ordered In<sub>0.5</sub>Ga<sub>0.5</sub>Se (space group P3m1), Sn<sub>Ga</sub> center (site 2 of 4), 25% Sn by r2SCAN+D3(BJ) => computed HOMO-LUMO energy gap ΔE<sub>HL</sub> 0.000 eV
Au (space group Fm-3m), (110) surface, 13.0 Å film by PBEsol => electron work function 5.0 eV; vs measured: work function = 5.2 eV (fcc, single crystal, (110) face)
LuYO3 (space group Cm) by r2SCAN => highest phonon frequency at q = 0 for the cell used in the calculation 633.8 cm^-1
Al2PAs (space group Pmn21) by LDA => bulk modulus B 81 GPa